Computed values

According to r2SCAN+rVV10, a short-circuited Ru(0001)/wurtzite Al0.67Sc0.33N(0001)/Ru(0001) capacitor (t = 8 cation layers, cation-ordered alloy (minority species in zigzag chains), Ru (hcp) lattice-matched to the film by straining the metal, abrupt monodomain model) (remark: not checked against measurements) has an out-of-plane electric field in the film (negative if it opposes the polarization) of 1.7 MV/cm. At the LAK on r2SCAN geometries level, an O atom (bonded to 1 In, 1 Ga and 1 Zn; 3.08 Å from the defect) at an O vacancy holding one H (charge +1; as H on metal; the missing O was bonded to 1 In, 1 Ga and 1 Zn; nearest metals Zn at 1.9 Å, In at 2.2 Å, Zn at 2.7 Å, Ga at 2.9 Å and In at 3.2 Å) in a-InGaZnO4 (low density, 5.24 g/cc) (remark: such values missed their lab check; a learned potential made the glass) shows a quadrupole coupling C_Q of ¹⁷O of 4.64 MHz. According to r2SCAN+rVV10, wurtzite Al0.67Sc0.33N with Si on 2.08% of the cation sites and C on 2.08% of the anion sites (stress-free, Al31Sc16SiCN47 SQS supercell, one configuration, monodomain) has a clamped-ion piezoelectric constant e33 of -0.50 C/m², an internal-strain part of the piezoelectric constant e33 of 3.06 C/m² and a clamped-ion elastic constant C33 of 365 GPa. At the RPBE level, fcc Rh bicrystal with an asymmetric 52.2° Σ75 boundary (3 -4 0)∥(2 -11 10) and interstitial C at the boundary (rank 3 among 141 sites, lowest MLIP energy first, solute density 0.92 nm⁻²) (remark: not checked against measurements) shows a segregation energy from its most stable site in bulk Rh (negative if bound) of -0.60 eV.